Simulation summary

According to r²SCAN, rhombohedral CuLuTe₂ in R3̄m has a ΔEf of -0.80 eV per atom.
At the r²SCAN level, orthorhombic AlGa₂Gd₃Ni₃ in Amm2 (remark: doubtful: it includes the strain energy of another functional's geometry) shows a ΔEf of -0.58 eV per atom.